Simulation summary

NaBiF6 in R-3
functional: r2SCAN+rVV10
total magnetic moment per atom: 0.0 μ_B/atom

rhombohedral BaPbZr2O6 in R3, rhombohedral
functional: PBE
crystal density: 6.90 g cm⁻³
signed distance to the hull of all other phases (positive above): 14 meV per atom
cohesive energy: 6.47 eV/atom